Computed values

transition state of the gas-phase protolysis RhCp(CO)2 + HBr → RhBr(CO)2 + CpH, S = 0 pathway by ωB97X-D3(BJ) -> Rh-C distance (breaking bond) 2.25 Å, Rh-C Mayer bond order (breaking bond) 1.64, H-Br distance (breaking bond) 1.84 Å, H-Br Mayer bond order (breaking bond) 0.44, Rh-Br distance (forming bond) 3.34 Å, Rh-Br Mayer bond order (forming bond) 0.17
product complex for the gas-phase protonolysis reaction Rh(CH₂CHCH₂)(CO)₂ + HBr → RhBr(CO)₂ + CH₃CHCH₂, spin-zero state by ωB97X-D3(BJ) -> Rh-C distance (bond that the reaction breaks) 2.28 Å, Rh-C Mayer bond order (bond that the reaction breaks) 0.84, H-Br distance (bond that the reaction breaks) 4.67 Å, H-Br Mayer bond order (bond that the reaction breaks) 0.00, Rh-Br distance (bond that the reaction forms) 2.45 Å, Rh-Br Mayer bond order (bond that the reaction forms) 0.73
exit-channel complex of the gas-phase Rh(CH₂CHCH₂)₃ + Si₂Cl₆ → Rh(CH₂CHCH₂)₂(SiCl₃) + SiCl₃CH₂CHCH₂ silylation, spin-zero state by ωB97X-D3(BJ) -> Rh-C distance (bond that the reaction breaks) 2.23 Å, Rh-C Mayer bond order (bond that the reaction breaks) 1.06, Si-Si distance (bond that the reaction breaks) 5.06 Å, Si-Si Mayer bond order (bond that the reaction breaks) 0.00, Rh-Si distance (bond that the reaction forms) 2.30 Å, Rh-Si Mayer bond order (bond that the reaction forms) 0.86
entrance-channel complex of the gas-phase Rh(CH₂CHCH₂)(CO)₂ + PH₃ → Rh(PH₂)(CO)₂ + CH₃CHCH₂ protolysis, spin-zero state by ωB97X-D3(BJ) -> Rh-C distance (bond that the reaction breaks) 2.12 Å, Rh-C Mayer bond order (bond that the reaction breaks) 1.85, H-P distance (bond that the reaction breaks) 1.42 Å, H-P Mayer bond order (bond that the reaction breaks) 0.95, Rh-P distance (bond that the reaction forms) 2.35 Å, Rh-P Mayer bond order (bond that the reaction forms) 0.68